Simulation summary

[DFT-r2SCAN] MgSn₃PbSe₅ [Cm]: cell volume per atom = 26.7 Å³/atom
[DFT-HSE06] Pt₇Al [Fm-3m], neutral Al-site vacancy, calculated in a cell of 32 atoms: N(E) within ~0.4 eV of EF = 0.803 states/eV per atom